When the reaction ZnEt2 → ZnEt* + Et* (ZnEt2 = diethylzinc) on amorphous HfO2 with 6.7 OH per nm² (1.19 nm² cell, gas at 10 Pa) is calculated with transition-state theory on HSE06-D3(BJ)//r2SCAN+rVV10 (remark: r2SCAN+rVV10 missed its lab check on sticking probabilities; one patch of a glass that a learned potential made; the product can fall back, so it assumes a further step that takes 1 s; with estimated vibrations), the common logarithm of the net per-site reaction rate in s⁻¹ at 150 °C, competition from other reactions ignored is -4.9, the common logarithm of the net per-site reaction rate in s⁻¹ at 250 °C, competition from other reactions ignored is -6.5, the common logarithm of the net per-site reaction rate in s⁻¹ at 350 °C, competition from other reactions ignored is -7.7 and the common logarithm of the net per-site reaction rate in s⁻¹ at 450 °C, competition from other reactions ignored is -8.6. When H2 adsorbed on a full inhibitor layer of methanesulfonic acid (bound by MeSO3H → CH3SO3* + ½ H2; 5.6 per nm²) on TiN (100), bare (surface cell area 1.78 nm²) is calculated with transition-state theory on r2SCAN+rVV10 (remark: this method missed its lab check on layers' densities and losses), the log10 of the pre-exponential for desorption of the adsorbed molecule without reaction, in s⁻¹, at 250 °C is 12.5, the common logarithm of k$_{des}$ in s⁻¹ for the molecularly adsorbed species leaving intact at 250 °C is 12.9, the common logarithm of k$_{des}$ in s⁻¹ for the molecularly adsorbed species leaving intact at 350 °C is 12.8 and the common logarithm of k$_{des}$ in s⁻¹ for the molecularly adsorbed species leaving intact at 450 °C is 12.8.